{"formula": "WReS3Te", "sg": "P21/m", "xc": "r²SCAN", "density of states within about 0.4 eV of the Fermi level [states/eV per atom]": 0.359}
{"formula": "hexagonal Sn₃CuHf₅", "sg": "P6₃/mcm", "case": "under biaxial strain of +2% in the (0001) plane, other dimensions fixed", "xc": "GGA-PBE", "density of states within about 0.4 eV of the Fermi level [states/eV per atom]": 0.718}
{"formula": "Sn2Mo2S3Te5", "sg": "Pm", "xc": "PBE+D3(BJ)", "remark": "doubtful", "density of states within about 0.4 eV of the Fermi level [states/eV per atom]": 0.396}
{"formula": "orthorhombic ordered Hf₀.₅Zr₀.₅NbW", "sg": "Pmma", "xc": "r²SCAN", "remark": "doubtful", "density of states within about 0.4 eV of the Fermi level [states/eV per atom]": 0.821}
{"formula": "trigonal Nb₄TaTiN₆", "sg": "P3m1", "case": "+6.75% [0001]/[11̄00] shear strain", "xc": "rev-vdW-DF2", "density of states within about 0.4 eV of the Fermi level [states/eV per atom]": 0.282}
{"formula": "trigonal TiZrHfN₃", "sg": "P3m1", "case": "-1.6% biaxial strain parallel to (0001)", "xc": "DFT-LDA", "density of states within about 0.4 eV of the Fermi level [states/eV per atom]": 0.329, "energy relative to the unstrained cell [meV/atom]": 9.392, "mean in-plane stress, positive in tension [GPa]": -8.676}
{"formula": "Ti2Nb3VN6", "sg": "Cm", "case": "-3% biaxial strain in the (001) plane", "xc": "r²SCAN", "density of states within about 0.4 eV of the Fermi level [states/eV per atom]": 0.407}
{"formula": "tetragonal MoReO₆", "sg": "P4/nmm", "case": "under biaxial strain of -4.5% in the (001) plane, other dimensions fixed", "xc": "GGA-PBEsol", "density of states within about 0.4 eV of the Fermi level [states/eV per atom]": 0.165}
{"formula": "SnSi7C4Ge4", "sg": "P3m1", "case": "at 20 GPa", "xc": "GGA-PBEsol", "remark": "doubtful: the cells may differ in a second way, such as a distortion that only some of them made, so their differences needn't come from the stated change", "density of states within about 0.4 eV of the Fermi level [states/eV per atom]": 0.272}
{"formula": "monoclinic Fe₂CdSr₃O₆", "sg": "C2/m", "case": "+1.6% biaxial strain parallel to (100)", "xc": "GGA-PBEsol", "density of states within about 0.4 eV of the Fermi level [states/eV per atom]": 0.322, "spin polarisation near the Fermi level [%]": -54.24, "largest spin moment on one atom [μB]": 2.816}
{"formula": "trigonal MoNb₃S₇Se", "sg": "P3m1", "xc": "revPBE", "remark": "doubtful", "density of states within about 0.4 eV of the Fermi level [states/eV per atom]": 0.522}
{"formula": "Sn2Si6C5Ge3", "sg": "P3m1", "xc": "TPSS", "density of states within about 0.4 eV of the Fermi level [states/eV per atom]": 0.171}